DFT results

DD-PBE0 on r2SCAN geometries run on Mo interstitial in a-Sc₂O₃, Fermi level at the middle of the band gap (remark: not checked against measurements; a learned potential made the glass) finished: charge state with the lowest formation energy = 4 e
HSE06 on r2SCAN geometries run on silicon (#227), Be substituting for Si at the interstitial-type Frank partial, Burgers vector 1/3⟨111⟩, line along ⟨110⟩, fault plane (111), core structure: 5/7 ring, with every atom fourfold, one defect per 15.4 Å of line (remark: not checked against measurements) finished: equilibrium charge state q at the dislocation core for E_F = E_VBM + E_g/2 = 0.00 e, thermodynamically stable defect charge state in bulk, midgap Fermi level = -2 e, Fermi level above the bulk VBM at which the defect in the bulk changes between charge states 0 and -1 = 0.12 eV, Fermi level above the bulk VBM at which the defect in the bulk changes between charge states -1 and -2 = 0.40 eV
DD-PBE0 on r2SCAN geometries run on Ru interstitial in a-SnO₂, Fermi level at the middle of the band gap (remark: not checked against measurements; a learned potential made the glass; the cell was lower at charge +1, +2, +3 and +4, which isn't counted; charge or spin leaves the guest in some cells; an electronic state is unsure) finished: charge state with the lowest formation energy = 0.00 e
PBEsol on r2SCAN geometries run on an extra Ag atom in amorphous Ta2O5, Fermi level at mid-gap (remark: not checked against measurements; a learned potential made the glass) finished: charge state with the lowest formation energy = 1 e
HSE06 on r2SCAN geometries run on Ta interstitial in a-SiO₂, Fermi level at the middle of the band gap (remark: not checked against measurements; a learned potential made the glass) finished: charge state with the lowest formation energy = 1 e
HSE06 on r2SCAN geometries run on silicon carbide (#216), S substituting for C at the C-core Lomer edge dislocation, Burgers vector 1/2⟨110⟩, line along ⟨110⟩, glide plane (001), core structure: 5/7 ring, one defect per 12.3 Å of line (remark: not checked against measurements; the crystal between the cell's cores is strongly sheared) finished: equilibrium charge state q at the dislocation core for E_F = E_VBM + E_g/2 = 2 e, thermodynamically stable defect charge state in bulk, midgap Fermi level = 2 e, Fermi level above the bulk VBM at which the defect at the core changes between charge states +2 and +1 = 1.98 eV, Fermi level above the bulk VBM at which the defect at the core changes between charge states +1 and 0 = 2.06 eV
HSE06 on r2SCAN geometries run on InP (F-43m), P vacancy at the In core of the 90° Shockley partial, Burgers vector 1/6⟨112⟩, line along ⟨110⟩, glide plane (111), core structure: glide set, with the double-period reconstruction, one defect per 16.7 Å of line (remark: not checked against measurements) finished: ground-state charge of the core-segregated defect, Fermi level 64% of the gap above the valence band edge = 1 e, most stable charge state in the bulk with the Fermi level 64% of the way up the gap = 1 e, Fermi level above the bulk VBM at which the defect in the bulk changes between charge states +3 and +1 = 0.28 eV, Fermi level above the bulk VBM at which the defect in the bulk changes between charge states +1 and -1 = 1.07 eV
r2SCAN+rVV10 on r2SCAN geometries run on interstitial Ti solute atom in hydrogenated amorphous silicon carbonitride SiCN:H (39% H), Fermi level at the middle of the band gap (remark: not checked against measurements; the glass is a bond-switching model; no lower charge was tried) finished: charge state with the lowest formation energy = 0.00 e